Computed values

Task: estimate the DFT-r2SCAN result for NdZnAsO (P4/nmm).
Answer: ratio of the best axis's power factor to that of a mix of grains, with holes 1.47

Q: What does linear response in PBEsol give for Ba2RhGe (Amm2, No. 38)?
A: The electron-phonon coupling λ is 0.74.